Computed values

- hydroxylated α-Al2O3(0001), with 15.3 bridging OH per nm², Si atom (in a molecule with no bond to the surface; bonded to 3 O and C) of intact adsorbed SiPh(OMe)3, coverage 0.73 per nm²: HSE06 ΔSCF on r²SCAN+rVV10 geometries (remark: its lab check passed, but had no case like this) Si 2p3/2 binding energy (referenced to the vacuum level of the adsorbate-free surface, calibrated to one measured line) 107.02 eV
- Pt(111) (clean surface), Si atom (in Cl3Si; bonded to 3 Cl, and to Pt of the surface) of the adsorbed product of the step SiCl4 → SiCl3* + Cl*, θ = 0.94 nm⁻²: PBEsol ΔSCF on r²SCAN+rVV10 geometries (remark: its lab check passed, but had no case like this; the program warned about the relaxation's electronic state; the product may have lower forms) EB(Si 2p3/2) (EF = 0, calibrated to one experimental line) 101.33 eV
- clean Si-Co-Si trilayer-terminated CoSi2(111), surface Si atom (bonded to H, 3 Co and 3 Si, and to Si of the adsorbate; 0.1 Å below the adsorbate-free surface's top heavy atom) beside intact adsorbed SiH3, θ = 0.91 nm⁻²: r²SCAN ΔSCF on r²SCAN+rVV10 geometries (remark: its lab check passed, but had no case like this) EB(Si 2p3/2) (EF = 0, calibrated to one experimental line) 99.45 eV, ΔEB(Si 2p3/2) relative to the substrate line 0.06 eV, ΔBE_initial(Si 2p3/2) vs. substrate peak 0.03 eV, core-hole screening contribution to the Si 2p3/2 BE shift relative to the substrate signal 0.03 eV
- Si(111), with one H on each top Si atom, surface Si atom (bonded to 3 Si, and to S of the adsorbate; level with the adsorbate-free surface's top heavy atom) beside reacted atomic S (turned into SH (with H from the slab, on Si)), coverage 0.87 per nm²: HSE06 ΔSCF on r²SCAN+rVV10 geometries (remark: its lab check passed, but had no case like this; other products may be lower) Si 2p3/2 binding energy (referenced to the vacuum level of the adsorbate-free surface, calibrated to one measured line) 104.62 eV, ΔEB(Si 2p3/2) relative to the substrate line 0.56 eV
- Ta(110) (clean surface), Si atom (in H2Si2; bonded to H and Si, and to 4 Ta of the surface; one of 2 alike) of reacted Si2H6 (split into H2Si2 (on Ta) and 4 × H (on Ta)), θ = 0.81 nm⁻²: RPBE ΔSCF on r²SCAN+rVV10 geometries (remark: its lab check passed, but had no case like this; other products may be lower) EB(Si 2p3/2) (EF = 0, calibrated to one experimental line) 98.80 eV
- bare, unpassivated (110) In0.5Ga0.5As, Si atom (in Cl5Si2; bonded to 2 Cl and Si, and to As of the surface) of reacted Si2Cl6 (split into Cl5Si2 (on As) and Cl (on Ga)), θ = 0.69 nm⁻²: HSE06 ΔSCF on r²SCAN+rVV10 geometries (remark: its lab check passed, but had no case like this; the alloy is an ordered stand-in; other products may be lower) Si 2p3/2 binding energy (referenced to the vacuum level of the adsorbate-free surface, calibrated to one measured line) 106.99 eV
- Si0.5Ge0.5(100)-(2×1):Cl with one Cl per dimer atom, surface Si atom (bonded to 2 Ge, and to 2 O of the adsorbate; 1.2 Å below the adsorbate-free surface's top heavy atom) beside intact adsorbed RuO4, θ = 0.82 nm⁻²: r²SCAN ΔSCF on r²SCAN+rVV10 geometries (remark: its lab check passed, but had no case like this; one random arrangement of the alloy; at best metastable, as a reacted form is lower; a bond of the surface opens) Si 2p3/2 binding energy (referenced to the vacuum level of the adsorbate-free surface, calibrated to one measured line) 106.55 eV, ΔEB(Si 2p3/2) relative to the substrate line 1.24 eV, ΔBE_initial(Si 2p3/2) vs. substrate peak 0.74 eV, core-hole screening contribution to the Si 2p3/2 BE shift relative to the substrate signal 0.50 eV
- dehydrated amorphous SiO2 with strained, exposed Si sites and 1.4 free OH/nm², surface Si atom (bonded to 4 O, and to N of the adsorbate; 1.4 Å below the adsorbate-free surface's top heavy atom) beside intact adsorbed ZrCp(NMe2)3, θ = 0.69 nm⁻²: HSE06 ΔSCF on r²SCAN+rVV10 geometries (remark: its lab check passed, but had no case like this; one small patch, and a learned potential made the glass; the surface is metastable, as it has a lower form; partly dissociated, with a bond stretched by over 18%; at best metastable, as a reacted form is lower) Si 2p3/2 binding energy (referenced to the vacuum level of the adsorbate-free surface, calibrated to one measured line) 109.02 eV, ΔEB(Si 2p3/2) relative to the substrate line 0.17 eV
- Pd(111) (clean surface), Si atom (in SiH; bonded to H, and to 3 Pd of the surface; one of 2 alike) of reacted Si2H6 (split into 2 × SiH (on Pd) and 4 × H (on Pd)), θ = 0.95 nm⁻²: RPBE ΔSCF on r²SCAN+rVV10 geometries (remark: its lab check passed, but had no case like this; other products may be lower) EB(Si 2p3/2) (EF = 0, calibrated to one experimental line) 99.60 eV
- bare Ge(100) p(2×2) surface with tilted dimers, Si atom (in I2Si; bonded to 2 I, and to Ge of the surface) of reacted SiI4 (split into I2Si (on Ge) and 2 × I (on Ge)), θ = 0.78 nm⁻²: r²SCAN ΔSCF on r²SCAN+rVV10 geometries (remark: its lab check passed, but had no case like this; other products may be lower) Si 2p3/2 binding energy (referenced to the vacuum level of the adsorbate-free surface, calibrated to one measured line) 105.26 eV
- hydroxylated bixbyite In2O3(111), with 3.4 bridging OH per nm², Si atom (in C4H13N2Si; bonded to H and 2 N, and to O of the surface) of the adsorbed product of the step O-H* + SiH(NMe2)3 → O-SiH(NMe2)2* + HNMe2, coverage 0.56 per nm²: HSE06 ΔSCF on r²SCAN+rVV10 geometries (remark: its lab check passed, but had no case like this; the product may have lower forms) Si 2p3/2 binding energy (referenced to the vacuum level of the adsorbate-free surface, calibrated to one measured line) 105.74 eV
- bare TiSi2 (001) substrate (C54 phase), surface Si atom (bonded to 2 Si and 4 Ti, and to C of the adsorbate; 0.1 Å above the adsorbate-free surface's top heavy atom; one of 2 alike) beside intact adsorbed C2H2, θ = 0.64 nm⁻²: r²SCAN ΔSCF on r²SCAN+rVV10 geometries (remark: its lab check passed, but had no case like this; the thin slab distorts; the surface is metastable, as it has a lower form) EB(Si 2p3/2) (EF = 0, calibrated to one experimental line) 99.12 eV, ΔEB(Si 2p3/2) relative to the substrate line 0.14 eV, ΔBE_initial(Si 2p3/2) vs. substrate peak 0.08 eV, core-hole screening contribution to the Si 2p3/2 BE shift relative to the substrate signal 0.06 eV